First-principles data

| Compound | Space group | Method | Result |
|---|---|---|---|
| SrCu2Ge2 | P4/nmm | r²SCAN | reflectivity at 450 nm 27 %; reflectivity at 550 nm 57 %; reflectivity at 633 nm 68 %; reflectivity at 650 nm 70 % |
| NiMoO4 | P21/c | r2SCAN+U | elastic tensor component C$_{11}$ 117 GPa; elastic tensor component C$_{12}$ 62.8 GPa; elastic tensor component C$_{13}$ 56.5 GPa; elastic tensor component C$_{22}$ 157 GPa; elastic tensor component C$_{23}$ 59.1 GPa; elastic tensor component C$_{33}$ 195 GPa |
| monoclinic Rb$_3$Tl$_2$PaSe$_6$ (rubidium thallium protactinium selenide) | C2/m | r2SCAN+rVV10 | mean atomic volume 31.7 Å3/atom |
| tetragonal Ti$_2$CrNi intermetallic | P4/mmm | r²SCAN | first-neighbor distance r(Ti–Cr) 2.61 Å; first-neighbor distance r(Ti–Ni) 2.62 Å |
| Sr4Al3Sn | Pmm2 | r²SCAN | smallest aluminum–aluminum separation d$_{min}$ 2.65 Å; first-neighbor distance r(Al–Sn) 2.81 Å; first-neighbor distance r(Sr–Al) 3.42 Å; first-neighbor distance r(Sr–Sn) 3.47 Å |
| orthorhombic Pd$_8$AuBi$_2$ intermetallic | Imm2 | r²SCAN | N(E$_F$) including spin-orbit coupling 0.54 per eV per atom |
| orthorhombic Ti$_3$Ga$_2$Al intermetallic | Cmmm | r²SCAN | absorption cross section per unit volume of a small sphere in water from 400 to 700 nm 15 μm²/μm³; absorption cross section per unit volume of a small sphere in water from 700 to 1350 nm 6.7 μm²/μm³ |
| V6InSb | Pm-3 | r2SCAN with spin–orbit coupling | V orbital magnetic moment (spin quantization axis along [111]) -0.018 Bohr magnetons; V orbital magnetic moment (spin quantization axis along [2 $\bar{1}$ $\bar{1}$]) -0.019 Bohr magnetons |